DFT results

NbWO4 (Cmmm) / GGA-PBEsol / Debye temperature ΘD from the average sound velocity 574.0 K
CdInAlO4 (R3m) / GGA-PBE / Debye temperature ΘD from the average sound velocity 365.7 K
FeCo8Se6S2 (I4/mmm) / PET-OMat-S (machine-learned potential) / Debye temperature ΘD from the average sound velocity 345.8 K
Al2SbAs (P-4m2) / r²SCAN / Debye temperature ΘD from the average sound velocity 343.3 K
PtNiTe2 (R3m) / LDA / Debye temperature ΘD from the average sound velocity 191.9 K
Hf2SnSiO8 (I-4m2) / GGA-PBEsol / Debye temperature ΘD from the average sound velocity 447.8 K
GaAl3As4 (Pm) / r²SCAN / Debye temperature ΘD from the average sound velocity 384.8 K
GeSi3 (C2/m) / GGA-PBEsol / Debye temperature ΘD from the average sound velocity 519.7 K
Cd2SeS (P4/mmm) / GGA-PBE / Debye temperature ΘD from the average sound velocity 262.4 K
In2GaAlAs4 (Pmm2) / r2SCAN+D4 / Debye temperature ΘD from the average sound velocity 301.3 K
Th4As3P (Im-3m) / PET-MAD-S 1.6 (machine-learned potential) / Debye temperature ΘD from the average sound velocity 133.8 K
Hf3Nb2C2N3 (Imm2) / PET-OMat-S (machine-learned potential) / Debye temperature ΘD from the average sound velocity 527.1 K
LaSc7 (P-6m2) / PET-OMat-S (machine-learned potential) / Debye temperature ΘD from the average sound velocity 280.1 K
YGa3O6 (R3) / GGA-PBE / Debye temperature ΘD from the average sound velocity 487.8 K
KH2P (P21/m) / MACE-MPA-0+D3(BJ) (machine-learned potential) / Debye temperature ΘD from the average sound velocity 278.9 K
NaLiNb2O6 (R3) / PET-OMat-S (machine-learned potential) / Debye temperature ΘD from the average sound velocity 410.9 K
Mg6TeSeO12 (R-3) / GGA-PBEsol / Debye temperature ΘD from the average sound velocity 632.7 K
LiCuIn2Te4 (I-4) / GGA-PBEsol / Debye temperature ΘD from the average sound velocity 175.6 K
In3NPAs (Cm) / GGA-PBE / Debye temperature ΘD from the average sound velocity 279.4 K
MgCdHgO3 (Cm) / SevenNet-0+D3(BJ) (machine-learned potential) / Debye temperature ΘD from the average sound velocity 221.4 K
Cu2BrCl (P-4m2) / GGA-PBEsol / Debye temperature ΘD from the average sound velocity 190.3 K
Na4HF3 (Pm-3m) / PW91 / Debye temperature ΘD from the average sound velocity 474.0 K
BaSrTiSnO6 (Pmmm) / MACE-MPA-0 (machine-learned potential) / Debye temperature ΘD from the average sound velocity 532.0 K
CaMgSe2 (P4/mmm) / SevenNet-0 (machine-learned potential) / Debye temperature ΘD from the average sound velocity 319.3 K
olivine-type LiFeAsO4 / CHGNet 0.3.0 (machine-learned potential) (remark: not the ground state) / Debye temperature ΘD from the average sound velocity 331.3 K
Cd4Hg2SeS5 (P3m1) / GGA-PBEsol / Debye temperature ΘD from the average sound velocity 191.3 K
GeSi5 (C2/m) / GFN1-xTB (tight binding) / Debye temperature ΘD from the average sound velocity 482.0 K
Li2BrCl (P4/mmm) / PET-MAD-S 1.6 (machine-learned potential) / Debye temperature ΘD from the average sound velocity 330.1 K
InGa2Al2P5 (Imm2) / PET-OMAD-S (machine-learned potential) / Debye temperature ΘD from the average sound velocity 394.6 K
ZnCd3O4 (P-43m) / SevenNet-l3i5 (machine-learned potential) / Debye temperature ΘD from the average sound velocity 257.4 K
ScInO3 (R-3) / GGA-PBEsol / Debye temperature ΘD from the average sound velocity 517.5 K
Sn3PtSe2S6 (R-3m) / PET-OMat-S (machine-learned potential) / Debye temperature ΘD from the average sound velocity 247.8 K